Computed values

rSCAN gives alpha-quartz germania in P3221 (remark: doubtful: it includes the strain energy of another functional's geometry) a ΔE (vs. C2/c phase) of -46.53 meV per atom.
DFT-LDA gives α-cristobalite silicon dioxide in P41212 a ΔE (vs. C2/c phase) of 28.08 meV per atom.